First-principles data

crystal  space group  case  method  remark  mean atomic volume [Å3/atom]
Ni1 Rb2 Te2  Immm  uniaxially strained by +1% along [010]  MACE-MPA-0 (machine-learned potential)  -  35.1
Li2InSb  P4/mmm  +2.4% biaxial strain in the (001) plane  PBEsol  doubtful: the k-mesh, or the interpolation on it, may be too coarse  20.4